DFT results

Compound; Space group; Case; Method; Remark; Electron work function [eV]
Heusler HfPd2Sn; Fm-3m; (110) surface, 4.6 Å film; DFT (PBEsol); doubtful: this method may have relaxed the cell to another structure than the given one; 4.37
YbNi2Si2(100) surface; #139; 3.9 Å slab; r2SCAN meta-GGA; -; 4.12
Ti7Mn2; C2/m; (110) surface, 11.5 Å film; r2SCAN meta-GGA; -; 3.54
ScGeSe(100) surface; #129; 9.2 Å slab; r2SCAN meta-GGA; -; 4.22
BaPd2P4(100) surface; #139; 3.4 Å slab; r2SCAN+rVV10; -; 4.70
Zr3C(11-20) surface; #166; 9.7 Å slab; DFT (PBEsol); -; 3.21
Sc2IrAg; Fm-3m; (110) surface, 9.3 Å film; TASK; -; 3.33
CaNiSi2; -; (11-20)-oriented slab, about 8 Å thick, orientation given in the ordered crystal's axes, with strontium in place of the outermost calcium; SG4; -; 3.30
Pt2PdCu3; P4/mmm; (110) surface, 5.8 Å film; DFT (PBEsol); -; 5.27
Ti4InGeN2(11-20) surface; #187; 6.0 Å slab; DFT (PBEsol); -; 3.64
MgYAl4(100) surface; #71; 11.2 Å slab; r2SCAN meta-GGA; -; 4.09
ZrRhCuIn; -; (110)-oriented slab, thickness t ≈ 9 Å; DFT-LDA; -; 3.93
Ti4MoIr5(101) surface; #123; 8.5 Å slab; r2SCAN meta-GGA; -; 3.91
Ni4Zn3Ge(100) surface; #139; 9.6 Å slab; r2SCAN meta-GGA; -; 4.73
Ba2Mg6In(100) surface; #12; 5.3 Å slab; r2SCAN meta-GGA; -; 2.76
Hf2FePtSb2(110) surface; #122; 10.9 Å slab; vdW-DF-cx; -; 3.90